am-InGaZnO4, O atom (neighbours Ga at 1.87 Å (which has 4 O), Zn at 1.89 Å (4 O), Zn at 1.96 Å (4 O); 2.54 Å from the defect) at an O vacancy (charge 0; the missing O was bonded to 1 In and 3 Zn; nearest metals In at 1.6 Å, Zn at 1.8 Å, Zn at 2.2 Å, Zn at 2.6 Å and In at 3.2 Å); HSE06 on r²SCAN geometries (remark: such values missed their lab check; a learned potential made the glass); C_Q (e²qQ/h) of ¹⁷O: -4.47 MHz; quadrupolar asymmetry: 0.74